First-principles data

r2SCAN+rVV10 with the gap of HSE06, with independent particles gives cubic caesium lead fluoride in Pm-3m a film's extinction coefficient k at 248 nm of 0.27 and a film's refractive index n at 248 nm of 2.01.
r²SCAN predicts that Y₃SiO in Pnma has a formation energy of -1.63 eV per atom.
r²SCAN gives ScAsO4 in I41/a a shear modulus of 82 GPa and a Young's modulus of 214 GPa.
r2SCAN, with independent particles predicts that NdCu₃Ni₄O₁₂ in Im-3 has a film's extinction coefficient k at 248 nm of 1.36 and a film's refractive index n at 248 nm of 1.31.
r2SCAN+U+rVV10 predicts that LiCo₈O₁₆ in P-1 has a share of the heat-carrying phonons' scattering that is by four-phonon collisions at 300 K by the Boltzmann equation in r2SCAN+U of 5.3 %, a free path beyond which half of the heat is carried at 300 K by the Boltzmann equation in r2SCAN+U of 63.4 nm and a rise in the lattice thermal conductivity in r2SCAN+U with dispersion forces at 300 K with one isotope of each element of 0.33 %.
r²SCAN predicts that Sc₄NiIr₂ in I4/mmm has a theoretical band gap of 0.00 eV.
r²SCAN gives Ca2Rh3In in R-3m a shear modulus of 44 GPa and a Young's modulus of 116 GPa.
r2SCAN+rVV10 gives a (20-21)-oriented Hf₂Te surface in P6₃/mmc a surface energy of 1.49 J/m².
r²SCAN gives NbAu in Cmme a theoretical band gap of 0.00 eV.
an independent-particle absorption spectrum (r2SCAN, shifted to HSE06's gap) gives SrSn₃O₂F₁₀ in C2/m a theoretical height of the onset of absorption above the band gap of 0.60 eV, a birefringence at 589 nm of 0.044 and a refractive index at 589 nm of 1.54.
r²SCAN gives Sc6Ni16Si7 in Fm-3m a mean ε2 of the transitions between bands from 800 to 2500 nm of 37.5, a mean absorption of a small sphere in water from 700 to 1350 nm of 6.1 μm² per μm³ and a mean absorption of a small sphere in water from 400 to 700 nm of 18.3 μm² per μm³.
Boltzmann equation in PET-MAD, on a structure that the potential relaxed and DFT didn't gives zircon-type lutetium vanadate in I4₁/amd (temperature: 300) a share of the lattice thermal conductivity that is tunnelling between modes at 300 K by the Boltzmann equation in a learned potential of 6.00 %, a share of the heat-carrying phonons' scattering that is by four-phonon collisions at 300 K by the Boltzmann equation in a learned potential of 8.0 %, a free path beyond which half of the heat is carried at 300 K by the Boltzmann equation in a learned potential of 25.0 nm, a lattice thermal conductivity along a at 300 K by the Boltzmann equation in a learned potential of 5.62 W/(m K), a lattice thermal conductivity along b at 300 K by the Boltzmann equation in a learned potential of 5.62 W/(m K) and a lattice thermal conductivity along c at 300 K by the Boltzmann equation in a learned potential of 8.50 W/(m K). Experiment gives LuVO4 (I41/amd) a thermal conductivity of 7.5 W/(m K) (single crystal, along a, undoped, approximate literature average) and a thermal conductivity of 8 W/(m K) (single crystal, along c, undoped, approximate literature average).
r2SCANh predicts that Tl₃TaO₄ in P6₃/m has a formation energy of -1.80 eV per atom.
r2SCAN+rVV10 gives 1T'-tantalum(IV) telluride in C2/m a bulk modulus of 41 GPa.
strained cells' levels (r2SCAN, without spin-orbit coupling) predicts that Ca₅In₂Sb₆ in Pbam has an electrons' deformation potential of 2.0 eV.
r2SCAN+rVV10 gives SrIn₂Sn₂ in P-3m1 a density of 5.93 g/cm³, an energy above competing phases of 8 meV/atom, a cohesive energy of 3.22 eV/atom and a states at Fermi level of 0.18 per eV per atom.
r²SCAN gives LaY₂Mg₂ in I4/mmm (remark: the magnetic order is undecided) a magnetic moment of 0.13 μB per atom.
HSE06 predicts that CoCrO4 in Cmcm has a theoretical band gap of 2.18 eV.
HSE06 gives Na₂CrF₄ in P2₁/c (remark: the magnetic order is undecided) a largest atomic moment of 3.11 μB, a magnetisation of 0.51 T and a lead of parallel spins over the best other order of 0.0 meV per magnetic atom.
PBEsol predicts that a (101)-oriented Y₃RuGe₂ surface in Pnma has a work function of 2.99 eV.
r2SCAN+rVV10 gives Mn₃Pd₇ in Cmmm (remark: the magnetic order is undecided) a largest atomic moment of 4.17 μB, a magnetisation of 0.38 T, a size of the spin polarisation at Fermi level of 6 % and a lead of parallel spins over the best other order of -56 meV per magnetic atom.
r²SCAN gives MgGa10O16 in R3m an electronic permittivity by r2SCAN of 3.71.
DD-RSH-CAM with spin-orbit coupling gives SrCaYBiO₆ in P-1 a theoretical excess of the least direct gap over the band gap by DD-RSH-CAM of 0.23 eV.
r²SCAN predicts that Li2Ni5Si in Pbam has a phonon-limited resistivity at 300 K along the best direction of 17.39 μΩ cm.